Computed values

With B2GP-PLYP-D3(BJ)//ωB97X-D3(BJ), we obtain for the gas-phase dissociative electron attachment e⁻ + ZnEt(OiPr) → Zn(OiPr) + C2H5⁻ (remark: not checked against measurements) a thermochemical threshold at 0 K of 3.23 eV. With PBEsol ΔSCF on HSE06 geometries, we obtain for a C atom (bonded to 3 Si at 1.79 to 1.80 Å; 0.0 Å from the defect's centre; 0.7 Å into the 4H-SiC from the interface) at a C dangling bond (backed by three Si) (charge -1; 0.7 Å into the 4H-SiC from the interface) in a stack of SiO$_2$/4H-SiC(11$\bar{2}$0) structure after nitridation (remark: atoms' shifts narrowly missed their lab check; one small model of the interface) a ΔBE(C 1s) vs. the interior average of defect-free 4H-SiC of -1.89 eV, an initial-state contribution to the C 1s core-level shift relative to the mean line position inside defect-free 4H-SiC of -1.91 eV and a final-state contribution to the C 1s core-level shift relative to the mean line inside defect-free 4H-SiC of 0.02 eV. With scalar-relativistic r2SCAN, we obtain for a single gas-phase pair of neutral Ti and Cr atoms (lowest electronic state found, relative to the separate atoms) (remark: not checked against measurements; r2SCAN's free Ti atom has a configuration that isn't the lowest in CCSD(T)) an interaction energy ΔE$_{int}$ at 0.8 Å of 157.2 eV, an interaction energy ΔE$_{int}$ at 0.9 Å of 90.30 eV, an interaction energy ΔE$_{int}$ at 1 Å of 52.60 eV, an interaction energy ΔE$_{int}$ at 1.1 Å of 30.05 eV, an interaction energy ΔE$_{int}$ at 1.2 Å of 16.32 eV and an interaction energy ΔE$_{int}$ at 1.3 Å of 8.106 eV. With r2SCAN on r2SCAN+rVV10 geometries, we obtain for a C atom (bonded to 2 H and 2 C) of intact adsorbed EtCOOH on clean Rh(111) (coverage 1.01 per nm²) (remark: the hole is probably overscreened in this small cell; a charge-transfer final state, so the main line may lie higher) a C Bader charge (core-hole state, incl. hole charge) of -1.06 e and a number of electrons gained by the adsorbate on core-hole formation from Bader analysis, which overestimates the charge transfer of 0.46.